Computed values

When In4P2NSb in Pmm2 is calculated with PET-OMat-S (machine-learned potential) (remark: without LO-TO splitting), the highest zone-center phonon is 452 cm⁻¹.